First-principles data

According to PET-OMat-S (machine-learned potential), Co3Pd2Si10 (space group R-3m) (remark: without LO-TO splitting) has a top zone-centre optical mode of 376 1/cm.

According to PET-OMAD-S (machine-learned potential), Pb5C2Ge3 (space group I-4m2) has an incompressibility of 53 GPa.